With r2SCAN, we obtain for rock-salt AgCl an incompressibility of 51 GPa. As measured, AgCl (Fm-3m) has a bulk modulus of 44.03 GPa (rock salt, single crystal, 300 K, adiabatic, ultrasonic pulse).